Computed values

With GGA-PBEsol, we obtain for rock salt GaN with Ca on 8.33% of the cation sites and Nb on 4.17% of the cation sites (stress-free, one quasi-random Ga42Ca4Nb2N48 cell) (remark: not checked against measurements) an a-axis length of 4.300 Å.
Calculations on substitutional Hg on the Hf site (Hg_Hf) in monoclinic HfO₂ (charge -3, spin 1/2, about C1 symmetry, nucleus: O with 3 Hf at 2.09 to 2.14 Å, 2.59 Å from the atom with the most spin) with PBEsol on HSE06 geometries (remark: this charge is never the stable one) yield an isotropic hyperfine parameter a for ¹⁷O of -38.2 MHz, a ¹⁷O anisotropic hfi parameter (A∥ − a)/2 of -5.16 MHz, a ¹⁷O quadrupolar coupling constant C_Q of 1.38 MHz and a site spin magnetisation (Voronoi-cell integration) of 0.048 electrons.
Calculations on the etch step *NH + HF(g) → F (on 1 Al) + *NH-H (HF splitting its H-F bond) on AlN(101̄0) terminated by one OH per top Al and one H per top N (0.93 nm² supercell) with ωB97M-V//r2SCAN+rVV10 (remark: not checked against measurements; the surface is metastable, as it has a lower form) yield a forward activation barrier starting from the adsorbed reactant of 1.90 eV, a relative energy of the transition state, with the separated reactants as zero of 1.22 eV and an energy barrier for the back reaction of 0.24 eV.
Calculations on a Zn atom (bonded to 5 O; 2.26 Å from the defect) at an O vacancy with one H 3.7 Å away (charge -1; as H on metal; the missing O was bonded to 1 In, 1 Ga and 2 Zn; the metals nearest to the vacant site are Ga at 1.2 Å, Ga at 1.7 Å, Ga at 2.8 Å, Zn at 3.0 Å and In at 3.3 Å) in a-InGaZnO₄ obtained at a quenching rate of 3 K ps⁻¹ with LAK on r2SCAN geometries (remark: such values missed their lab check; a learned potential made the glass; it may ionize in a larger cell; metals trap two of the electrons, and in HSE06 such forms are almost never as stable as charge +1; the sign means little, as η is near 1) yield a zinc-67 quadrupolar coupling C_Q of -18.7 MHz.
With r2SCAN ΔSCF on HSE06 geometries, we obtain for an O atom (bonded to 1 C at 1.44 Å and 1 Al at 1.75 Å with an angle of 138°; 2.4 Å from the defect's centre; 0.5 Å into the amorphous Al2O3 from the interface at the C face (000-1) of 4H-SiC) at an O vacancy (charge -1; spin moment 1 μB; 1.8 Å into the amorphous Al2O3 from the interface at the C face (000-1) of 4H-SiC) in a stack of Al2O3 on 4H-SiC(0001) (remark: atoms' shifts narrowly missed their lab check; one small model of the interface; the mean of any spin-split line) an O 1s core-level shift relative to the same atom in the defect-free structure of -0.33 eV.
With r²SCAN, we obtain for diffusion of the Ni self-interstitial along the coincidence interface of Si-terminated NiSi2(111) with N-terminated TiN(111) (7:12 surface unit cells, twist angle 10.9°, in-plane strain in TiN of -2.8% and -2.8%) (remark: this method missed its lab check; an idealized interface) a ΔE_seg (reference: same defect in bulk NiSi₂, negative = segregation favored) of -1.55 eV.
Calculations on the Ge-Ga pair (Ge_Zr–Ga_Zr) in monoclinic ZrO₂ in P2₁/c (charge 0, spin 1/2, about C1 symmetry, nucleus: Zr with 7 O at 2.07 to 2.24 Å, 3.89 Å from the atom with the most spin) with HSE (remark: a lower, rearranged state exists; the isotropic part is numerically unsure by about 3 MHz; the isotropic part lacks core polarization) yield a ⁹¹Zr Fermi contact term A_iso of 0.67 MHz.
With ωB97M-V/SMD//B3LYP-D4 with no outer waters, we obtain for [TeO₂(HO₂)₂(OH)₂]2- in aqueous media (octahedral, singlet, ligand bound by 2 O, protonated at O ×2; ligand, in any protonation state: peroxide) a HOMO energy of -9.168 eV, a LUMO energy (may be a diffuse state) of 0.239 eV, a continuum solvation energy of -868.0 kJ/mol and a dipole moment (origin at the center of mass) of 5.43 D.
Calculations on Co(acac)3 adsorbed on Si-terminated CoSi2(111) precovered with 4.0 CH3 per nm² (1.49 nm² cell, acac: acetylacetonate) with rev-vdW-DF2 (remark: this method missed its lab check on clean surfaces) yield an adsorption energy, with more negative values meaning stronger binding of -0.75 eV.
Calculations on an O atom (bonded to 1 In, 1 Ga and 1 Zn at 1.85 to 2.01 Å) in amorphous In-Ga-Zn oxide (In:Ga:Zn = 1:3:6) (defect-free, quenched sample 7) with LAK on r2SCAN geometries (remark: such values missed their lab check; a learned potential made the glass) yield a ¹⁷O quadrupolar coupling constant C_Q of 4.66 MHz.
Calculations on substitutional Sc on the Si site (Sc_Si) in sinoite (Si₂N₂O) (charge -1, atom: N with 2 Si at 1.66 Å and 1 Sc at 2.00 Å, 2.0 Å from the defect) with HSE06 ΔSCF on r2SCAN geometries (remark: such values missed their lab check) yield a ΔE_B(N 1s) relative to the perfect crystal of -2.01 eV.
With LAK on r2SCAN geometries, we obtain for an O atom (bonded to 2 In and 1 Ga; 3.64 Å from the defect) at interstitial H (charge -1; as H on metal; nearest metals In at 1.8 Å, Ga at 2.5 Å, Ga at 2.8 Å, Ga at 2.9 Å and Ga at 3.0 Å) in amorphous In-Ga-O with In:Ga = 2:1 (remark: such values missed their lab check; a learned potential made the glass; usually not the lowest form at this charge; includes a lasting rearrangement of the glass) a ¹⁷O quadrupolar coupling constant C_Q of 4.80 MHz.
With HSE06 on r2SCAN geometries, we obtain for a Ga atom (bonded to 4 O; 2.71 Å from the defect) at an O vacancy (charge +2; the missing O was bonded to 2 Ga and 1 Zn; nearest metals Ga at 1.8 Å, Zn at 1.9 Å, Ga at 2.7 Å, Ga at 2.7 Å and Ga at 3.4 Å) in amorphous InGaZnO_x (In/Ga/Zn molar ratio 2/1/1) (remark: such values missed their lab check; a learned potential made the glass) a ⁷¹Ga quadrupole coupling constant (C_Q) of 21.5 MHz.
Calculations on the band of the scissor of NH2 bonded to Hf and Si (one mode per cell) at the reacting site before the step N-Hf(NH2)(NEtMe)2* + NH3 → N-Hf(NH2)2(NEtMe)* + HNEtMe (earlier: Hf(NEtMe)4 binds at N-H and loses NEtMe as HNEtMe, then NH3 replaces the grafted group's NEtMe with NH2, releasing HNEtMe) on β-Si₃N₄(0001) (NH₂: 6.0 nm⁻², NH: 6.0 nm⁻²) (1.5 nm² surface cell) with r2SCAN+rVV10 (remark: not checked against measurements) yield an I_IR per cell (E ⊥ surface) of 3.8 km/mol.
Calculations on a freestanding (100) thin film (t = 1.22 nm) of PtAl in P2₁3 (10 atomic planes, top and bottom Al/Pt-terminated and truncated 0.92 Å above the next Al/Pt plane, ordered H adatoms on the top face at a coverage of 4.2 nm⁻², 300 K, in-plane transport along the less conducting <100> axis) with PBEsol + non-self-consistent spin-orbit coupling on rescaled r2SCAN geometries (remark: not checked against measurements) yield a ballistic conductance per unit width for a Fermi level shift of -0.2 eV of 4.04 G₀/nm, a ballistic conductance per unit width for a Fermi level shift of -0.1 eV of 3.87 G₀/nm, a ballistic conductance per unit width for a Fermi level shift of +0.1 eV of 4.62 G₀/nm and a ballistic conductance per unit width for a Fermi level shift of +0.2 eV of 4.81 G₀/nm.
With RPBE on rescaled PBEsol geometries, we obtain for the Si adatom on the (110) surface of Mo in Im3̄m (unreconstructed vicinal (5 4 1̄) surface, steps along [11̄1], terrace width 11.5 Å, one Si atom per 8.1 Å of step length) (remark: the same calculation in r2SCAN+rVV10 missed its lab check) a terrace-to-step segregation energy (lowest-energy site on each, positive for enrichment at steps) of 0.69 eV, a change in step energy per unit length on moving Si from the terrace to the step of -83 meV/Å, a base-10 logarithm of the occupation of the most favourable step site relative to the most favourable terrace site (dilute Boltzmann approximation, 25 °C) of 11.6, a base-10 logarithm of the occupation of the most favourable step site relative to the most favourable terrace site (dilute Boltzmann approximation, 200 °C) of 7.3 and a base-10 logarithm of the occupation of the most favourable step site relative to the most favourable terrace site (dilute Boltzmann approximation, 400 °C) of 5.1.
Calculations on the etch step SOCl2(g) → Cl (on 1 Ga) + SOCl (on 1 Ga and 1 N) (SOCl2 breaking its S-Cl bond) on bare GaN(10-10) (0.99 nm² cell) with r2SCAN+rVV10 yield a ΔZPE for reactant adsorption of 0.02 eV.
With HSE06 on r2SCAN+rVV10 geometries, we obtain for hexagonal ZnO (layered, basal planes fixed flat) with 8.33% Na cation-site occupancy and a compensating O-site vacancy fraction of 4.17% (zero stress, one Zn₄₄Na₄O₄₆ special quasirandom structure (SQS)) (remark: this method missed its lab check) a computed E_g (counting any defect levels) of 2.2 eV.
With RPBE + harmonic transition-state theory on rescaled r2SCAN geometries and vibrations, we obtain for Ar migration by the interstitial mechanism in RuSi in Pm-3m (at rest Ar takes a site of Si and pushes that atom out, under 1 bar of Ar, as if the solution stayed dilute and no compound formed) (remark: not checked against measurements; the small cell strains the interstitial, raising its energy; the small cell strains the saddle, raising its energy) a log10 permeability in atoms/(m·s) at 100 °C of -181.5, a log10 permeability in atoms/(m·s) at 400 °C of -93.8 and a log10 permeability in atoms/(m·s) at 800 °C of -53.2.
Calculations on an N vacancy with added H near the Al₂SiO₅/GaN(0001) interface (interface 2 (Al₂SiO₅ on N-polar GaN(0001̄)), 0.8 Å into the GaN) with HISS (remark: one site in one model; a metastable level in HSE06; includes a wider rearrangement of the stack; its depth differs with its charge; the same calculation in HSE06 missed its lab check) yield a (+1/0) charge transition level above the VBM of GaN of 2.23 eV.
Calculations on the reaction Zn-O + NH3 → Zn-NH2 + H-O of one molecule with one Zn-O bond in amorphous Zn2SiO4 (at one 2.01 Å bond picked for a low transition state and for a low product, with the attacked Zn bonded to 4 O, and the leaving O to 1 Si and 2 Zn at angles of 94° and 143° to the bond) with transition-state theory on r2SCAN+rVV10 (remark: not checked against measurements; a learned potential made the glass; other bonds change too; includes the molecule's move from another atom, where it may react more easily; leaves out any barrier to the bond's final parting; no tunnelling or back reaction) yield a log10(A/s⁻¹) at 25 °C (ZPE term included in A) of 14.1, a log10(A/s⁻¹) at 400 °C (ZPE term included in A) of 13.1 and a log10(A/s⁻¹) at 900 °C (ZPE term included in A) of 12.9.
Calculations on the reaction Ti-O + H2S → Ti-SH + H-O of one molecule with one Ti-O bond in non-crystalline TiO₂ (one Ti–O bond, d = 1.88 Å, picked to give a low TS energy, attacked Ti with CN(O) = 6, leaving O with CN(Ti) = 3, angles to the bond 94° and 131°, before the molecule approaches) with r2SCAN+rVV10 (remark: a learned potential made the glass) yield a Bader charge on the attacked Ti atom of 2.30 e and a net atomic charge of the leaving O from Bader analysis of -1.18 e.
Calculations on the recoil ejection of Al2Cl5 from the surface of hydroxylated α-Al2O3(0001), with 15.3 bridging OH per nm², then modified (OH replaced by Cl: 15.3 per nm²) (3.395 eV kick of the Al₂Cl₅ group as a whole away from the surface along its normal, attached through 2 Al-Cl bonds, Al 1.71 Å below the topmost atom, 1.37 nm² cell at 0 K, one trajectory, fragment = kicked atoms with any co-departing ligands, minus dropped ones) with r2SCAN molecular dynamics yield a rise of the leaving fragment at t = 764.02 fs of 6.50 Å.
With LAK on r2SCAN geometries, we obtain for an O atom (bonded to 2 In, 1 Ga and 1 Zn; 3.54 Å from the defect) at interstitial H (charge +1; as a hydroxyl; nearest metals Ga at 2.3 Å, Zn at 2.5 Å, In at 2.6 Å, Ga at 3.0 Å and In at 3.2 Å) in amorphous In-Ga-Zn oxide (In:Ga:Zn = 2:3:1) (remark: such values missed their lab check; a learned potential made the glass) a ¹⁷O quadrupolar coupling constant C_Q of -2.28 MHz.
Calculations on a Ta interstitial (Taᵢ) in 4H-SiC (polytype 4H, defect charge +3, defect conc. 1E20/cm3, excl. free-carrier scattering) with r2SCAN + T-matrix and Boltzmann transport (remark: this method missed its lab check on dopants that give free carriers; the defect's scattering is probably a little low) yield an average phonon-defect scattering rate at 2 THz due to force-constant changes only of 0.37 ns⁻¹, an average phonon-defect scattering rate at 3 THz due to force-constant changes only of 2.3 ns⁻¹, an average phonon-defect scattering rate at 4 THz due to force-constant changes only of 9.8 ns⁻¹, an average phonon-defect scattering rate at 6 THz due to force-constant changes only of 130 ns⁻¹, an average phonon-defect scattering rate at 8 THz due to force-constant changes only of 170 ns⁻¹ and an average phonon-defect scattering rate at 12 THz due to force-constant changes only of 210 ns⁻¹.
Calculations on substitutional In on the Ti site (In_Ti) in Ti₂N in P4₂/mnm with RPBE on r2SCAN geometries (remark: not checked against measurements) yield a heat of solution of indium (references: bulk In and bulk Ti) of 3.86 eV.
Calculations on Hf₀.₅Zr₀.₅O₂ (orthorhombic, Pca21, polar) with 1.56% of the anions replaced by S (0 GPa, one Hf₁₆Zr₁₆O₆₃S quasirandom supercell, lowest of the unconstrained ferroelectric switching paths found, 32 formula units) with r²SCAN (remark: not checked against measurements) yield a ΔE_sw (switching barrier) of 46.0 meV per formula unit.
With r2SCAN+rVV10, we obtain for the etch step (*Ge)(*GeH)2Ge(NH2) + HCl(g) → (*Ge)(*GeH)GeCl(NH2) + *GeH2 (HCl breaking the Ge-Ge chain bond) on Ge(110), with one H on each top Ge atom (1.36 nm² cell) (remark: its k-points omit Γ, so the gap may be too wide) a slab valence band maximum (VBM) including surface states, relative to vacuum, before reaction of -5.05 eV and a pre-reaction lowest unoccupied energy level of the slab with respect to vacuum of -2.93 eV.
Calculations on interstitial Mg in InAlP2 in P-4m2 with r²SCAN (remark: the guest may have taken a host atom's site) yield a r_min(Mg–P), charge state q = 0 of 2.38 Å.
With HSE06 on r2SCAN geometries, we obtain for an O atom (bonded to 3 Ga; 2.49 Å from the defect) at interstitial H (charge -1; as a hydroxyl; nearest metals Ga at 2.6 Å, Ga at 2.6 Å, Ga at 2.7 Å, Ga at 2.8 Å and Ga at 3.0 Å) in amorphous In-Ga oxide (In:Ga = 1:5) (remark: such values missed their lab check; a learned potential made the glass; metals trap two of the electrons, and in HSE06 such forms are almost never as stable as charge +1; includes a lasting rearrangement of the glass) a ¹⁷O quadrupolar coupling constant C_Q of 4.45 MHz.
Calculations on the aqueous cleavage of the Si-O bond of Si(CH2CH2CF3)(CH3)2-OSiH3 (a cluster model of a silylated oxide or low-k film) by F⁻ (3 further explicit waters, etchant at 1 mol/L, associative path) with LC-ωPBE-D3(BJ)/SMD//B3LYP-D4 (remark: this method missed its lab check; the change with temperature is unreliable) yield a log10 of the Eyring rate constant per bond (s⁻¹) at 80 °C and 1 M etchant of -3.2.
With r2SCAN+rVV10//rev-vdW-DF2, we obtain for Rh(MeCp)(chd) adsorbed on Rh(211) precovered with 1.7 (MeCp) per nm² (1.78 nm² cell, chd: 1,3-cyclohexadiene) (remark: the same calculation in rev-vdW-DF2 missed its lab check on clean surfaces; an adsorbed state may be short-lived; an adsorbate's ring lies on the surface, and has nearly left its metal; the layer has a lower arrangement that the search missed; the slab's lower magnetic state isn't used) an E_ads − E_ads(clean surface), positive if weaker of 0.65 eV.